Simulation summary

compound; symmetry; case; method; result
Li3AlGa2S3Se3; Cm; -; LDA; computed band gap 0.71 eV
rhombohedral RbGeI₃; -; biaxially strained by +1.5% in the (10-10) plane; GGA-PBEsol; "c-axis lattice parameter 10.25 Å; density 4.463 g/cc; ε_zz (z normal to the (10-10) plane) -0.979 %"